- TiGe3S4Se4, sheet: GGA-PBEsol formation energy -0.43 eV/atom
- orthorhombic Ni2Pd4Si3 [Amm2, orthorhombic]: GGA-PBE (remark: doubtful: it includes the strain energy of another functional's geometry) formation energy -0.59 eV/atom
- tetragonal GaTlTe2 [I4/mcm, tetragonal]: GGA-PBE formation energy -0.37 eV/atom
- hexagonal CuCs3O [P6_3/mmc, hexagonal]: DFT-LDA formation energy -0.47 eV/atom
- trigonal Pb2SnSi3Ge6 [P31m, trigonal]: DFT-LDA (remark: doubtful: it includes the strain energy of another functional's geometry) formation energy 0.21 eV/atom
- monoclinic SnTaZrS6 [Cm, monoclinic], 2D sheet, number of layers: 1: PET-OMat-S (machine-learned potential) (remark: doubtful: it includes the strain energy of another functional's geometry) formation energy -0.96 eV/atom
- monoclinic SnVS4 [P2/m, monoclinic]: DFT-LDA (remark: doubtful: it includes the strain energy of another functional's geometry) formation energy -0.75 eV/atom
- Hf4AgZnGa6 [C2/m]: PET-OMAD-S (machine-learned potential) formation energy -0.39 eV/atom